Q: What does r²SCAN+rVV10 give for polar orthorhombic (Pca21) ZrO2 with Tm on 6.25% of the cation sites and compensating vacancies on 1.56% of the O sites (stress-free, one quasi-random Zr30Tm2O63 cell)?
A: The average Bader charge of Tm is 2.20 e, the average Bader charge of Zr is 2.69 e and the average Bader charge of O is -1.35 e.